Computed values

Within r2SCAN ΔSCF, Al on the Si site adjacent to F on the O site in O4SiZr (I4_1/amd, tetragonal) (charge 0, atom: O with 1 Al at 1.70 Å and 2 Zr at 2.05 to 2.22 Å, 1.7 Å from the defect) (remark: such values missed their lab check) is found to have an O 1s core-level shift (CLS) referenced to the ideal bulk crystal of -0.74 eV, an initial-state term of ΔE_B(O 1s) (defective minus perfect crystal) of -0.62 eV and a core-hole screening component of the oxygen 1s XPS chemical shift vs. the defect-free crystal of -0.12 eV.
Within LAK ΔSCF on r2SCAN geometries, a hydroxyl's O at interstitial H (charge +1) in amorphous InGaZnO_x (In/Ga/Zn molar ratio 3/2/1) (remark: a learned potential made the glass; without the cell's charged background, about 0.2 eV higher per unit of positive charge; some sites include a lasting rearrangement of the glass) is found to have a mean O 1s binding-energy shift of the 4 sites coordinated by 2 In and 1 Zn, referenced to the mean for O in the defect-free film of 1.43 eV and a mean O 1s binding-energy shift of the 5 sites coordinated by 1 In and 1 Ga, referenced to the mean for O in the defect-free film of 1.68 eV.